Task: estimate the PBE against the same mixture result for bismuth copper oxytelluride (BiCuOTe) (space group P4/nmm, #129) (compare: mixture).
Answer: PBE decomposition energy E_d (compound minus competing-phase mixture) 26 meV atom⁻¹